{"compound": "trigonal ReWSe2Te2", "space_group": "No. 156", "method": "MS-PBEl", "net magnetic moment μ [Bohr magnetons per atom]": 0.1}
{"compound": "MnTe", "space_group": "I-4m2", "method": "r²SCAN", "net magnetic moment μ [Bohr magnetons per atom]": 0.0}
{"compound": "orthorhombic Co10SiGe", "space_group": "No. 44", "method": "PBEsol", "remark": "doubtful: it relaxed to a cell whose proportions differ from the given one's by over 8%", "net magnetic moment μ [Bohr magnetons per atom]": 1.1}
{"compound": "orthorhombic Hf2ZrVN4", "space_group": "No. 47", "method": "PBEsol", "net magnetic moment μ [Bohr magnetons per atom]": 0.1}
{"compound": "rhombohedral Ba3Mn2O8", "space_group": "No. 166", "method": "PBEsol+SOC", "net magnetic moment μ [Bohr magnetons per atom]": 0.3}
{"compound": "tetragonal BaMn2Sb2", "space_group": "No. 139", "system": "uniaxial strain ∥ [100]: +1%", "method": "HSE06", "remark": "not the ground state", "net magnetic moment μ [Bohr magnetons per atom]": 2.0}
{"compound": "orthorhombic MgRuAl", "space_group": "No. 47", "method": "PBEsol", "net magnetic moment μ [Bohr magnetons per atom]": 0.1}
{"compound": "tetragonal Fe2Co3Pd", "space_group": "No. 99", "method": "HSE06", "remark": "doubtful: the cell isn't fully relaxed", "net magnetic moment μ [Bohr magnetons per atom]": 2.1}
{"compound": "tetragonal FeO2", "space_group": "No. 102", "system": "uniaxial strain ∥ [100]: +0.8%", "method": "HSE06", "net magnetic moment μ [Bohr magnetons per atom]": 0.0}
{"compound": "orthorhombic Mn2RhB2", "space_group": "No. 65", "system": "[010]–[001] shear strain: +1.5%", "method": "PBEsol", "net magnetic moment μ [Bohr magnetons per atom]": 0.8}
{"compound": "trigonal Cs2PuCl6", "space_group": "No. 164", "system": "under biaxial strain of +2.4% in the (11-20) plane", "method": "PBEsol", "net magnetic moment μ [Bohr magnetons per atom]": 0.4}
{"compound": "cubic Co2GaGe", "space_group": "No. 225", "system": "(001) in-plane biaxial strain of +4.5%, no out-of-plane cell relaxation", "method": "rev-vdW-DF2", "net magnetic moment μ [Bohr magnetons per atom]": 0.3}
{"compound": "CsCl-type CoHf", "method": "PBEsol+SOC", "net magnetic moment μ [Bohr magnetons per atom]": 0.4}
{"compound": "hexagonal VS2", "space_group": "No. 194", "method": "r2SCAN+D3(BJ)", "net magnetic moment μ [Bohr magnetons per atom]": 0.3}
{"compound": "tetragonal Mn4Al3Si", "space_group": "No. 123", "system": "(001) in-plane biaxial strain of +2.25%, no out-of-plane cell relaxation", "method": "LDA", "net magnetic moment μ [Bohr magnetons per atom]": 0.7}
{"compound": "NiF3", "space_group": "Pm-3m", "system": "on the lattice of TiF3", "method": "optB88-vdW", "remark": "doubtful", "net magnetic moment μ [Bohr magnetons per atom]": 0.4}
{"compound": "L12 CrPd3", "system": "[110]–[001] shear strain: +6.75%", "method": "r²SCAN", "remark": "not the ground state", "net magnetic moment μ [Bohr magnetons per atom]": 0.8}
{"compound": "orthorhombic Ni5Al", "space_group": "No. 65", "method": "MS-B86bl", "net magnetic moment μ [Bohr magnetons per atom]": 0.3}
{"compound": "cubic Ba2ScRuO6", "space_group": "No. 225", "method": "mBEEF", "remark": "not the ground state", "net magnetic moment μ [Bohr magnetons per atom]": 0.3}
{"compound": "triclinic La2YMoO6", "space_group": "No. 1", "method": "r²SCAN", "remark": "not the ground state", "net magnetic moment μ [Bohr magnetons per atom]": 0.3}
{"compound": "Ag2FeInO4", "space_group": "C2/m", "method": "r²SCAN", "net magnetic moment μ [Bohr magnetons per atom]": 0.0}
{"compound": "cubic CrMn2Ru", "space_group": "No. 225", "system": "with the lattice vectors of CrMn2Ni", "method": "LDA", "remark": "doubtful: a control may not isolate what it is meant to, or may not be quite as described", "net magnetic moment μ [Bohr magnetons per atom]": 0.0}
{"compound": "EuMnSbF", "space_group": "Pmmn", "system": "at 4.5 GPa", "method": "PBEsol", "net magnetic moment μ [Bohr magnetons per atom]": 0.0}
{"compound": "cubic HfFe5", "space_group": "No. 216", "system": "uniaxial strain ∥ [110]: +2.4%", "method": "LDA", "net magnetic moment μ [Bohr magnetons per atom]": 1.7}
{"compound": "NbCo5", "space_group": "Cmmm", "method": "HISS", "net magnetic moment μ [Bohr magnetons per atom]": 1.5}
{"compound": "tetragonal CoNiMn2", "space_group": "No. 123", "method": "HSE06", "net magnetic moment μ [Bohr magnetons per atom]": 2.4}
{"compound": "trigonal IrNiCu", "space_group": "No. 156", "system": "with the lattice vectors of CoNiCu", "method": "HSE06", "net magnetic moment μ [Bohr magnetons per atom]": 0.3}
{"compound": "tetragonal Fe2PtPd", "space_group": "No. 123", "system": "under biaxial strain of +2.4% in the (001) plane", "method": "HISS", "remark": "doubtful: it relaxed to a cell whose proportions differ from the given one's by over 8%", "net magnetic moment μ [Bohr magnetons per atom]": 1.9}
{"compound": "tetragonal Fe3CoNi2", "space_group": "No. 123", "method": "LDA", "net magnetic moment μ [Bohr magnetons per atom]": 1.5}
{"compound": "tetragonal CoRuPd2Si2", "space_group": "No. 115", "method": "r²SCAN", "net magnetic moment μ [Bohr magnetons per atom]": 0.3}
{"compound": "Heusler Ru2MnGa", "space_group": "Fm-3m", "method": "rev-vdW-DF2", "remark": "not the ground state", "net magnetic moment μ [Bohr magnetons per atom]": 0.5}
{"compound": "CsLiMnTe2", "space_group": "I-4m2", "system": "-0.8% biaxial strain in the (001) plane", "method": "HSEsol", "remark": "not the ground state", "net magnetic moment μ [Bohr magnetons per atom]": 1.0}